Computed values

## (11-20) NaLi4NBr2 surface [R-3m, #166], slab thickness = 7.6 Å
HSE06 results
ionization energy: 4.0 eV

## Ta3In [Pm-3n], Mg substituting for In, 1 in 8
HISS results
density of states within about 0.4 eV of the Fermi level: 0.917 states/eV per atom

## In5GaNAs5 [P1, #1], Sn_In (site 5 of 5), substitution level 1/10
r2SCAN results
lattice constant a: 4.146 Å
lattice constant b: 7.182 Å
lattice constant c: 10.98 Å
mean distance from the doped site to its 4 nearest neighbours: 2.607 Å
change in volume per atom: 0.745 %

## Fe5Ge3 [Im-3m, #229]
mBEEF results
theoretical band gap: 0.0 eV

## CdHgZn2Se4 [Pm, #6]
PBEsol results
remark: doubtful: the gap is so narrow that the bands may be inverted
mean electron effective mass: 0.03 m_e

## Ag3VTe4 [P-43m, #215], Se_Te, substitution level 1/16
HSE06 results
remark: doubtful: it includes the strain energy of another functional's geometry
substitution energy: -0.4 eV

## RhPdZnGa [P4mm, #99], neutral Pd_Zn, 32-atom simulation cell
HISS results
density of states within about 0.4 eV of the Fermi level: 0.198 states/eV per atom

## (010) PdNiGe2 surface [P21/m, #11], slab thickness = 5.3 Å
HSE06 results
density of states within about 0.2 eV of the Fermi level: 0.278 states/eV per atom